{"formula": "a-InGaZnO4 (low density, 5.53 g/cc)", "case": "11 O atoms (those within 4 Å of the defect) at an O vacancy (charge +2; the missing O was bonded to 1 In and 2 Ga; nearest metals In at 2.3 Å, Ga at 2.5 Å, Zn at 2.9 Å, Ga at 3.1 Å and Ga at 3.5 Å)", "xc": "r2SCAN", "remark": "not checked against measurements; a learned potential made the glass; without the cell's charged background, about 0.2 eV higher per unit of positive charge", "average O 1s XPS binding-energy shift (initial-state approximation, referenced to the same atoms without the defect) [eV]": 0.13}